First-principles data

According to rev-vdW-DF2, CHCHC* on Ru(10-11) (remark: this method missed its lab check) has a formation energy relative to CH4(g) and H2(g) of 2.12 eV.
At the RPBE//rev-vdW-DF2 level, MoHCp adsorbed on Mo(321) (remark: the same calculation in rev-vdW-DF2 missed its lab check) shows a ΔEf (vs. Mo(s), CH4(g), H2(g)) of 5.23 eV.
According to HISS, nitrogen incorporated in place of oxygen in an amorphous InGaZnO4 network quenched at 270 kelvin per picosecond (nearest neighbors of the original O atom: Ga (1.87 Å), Zn (2.03 Å), Zn (2.05 Å), In (2.26 Å), EF = EC, vs. ½N2 and ½O2) (remark: a learned potential made the glass; not checked against measurements, and a related check on crystals missed; one site in one model) has a formation energy at charge +1 of 6.47 eV and a formation energy at charge -1 of 3.23 eV.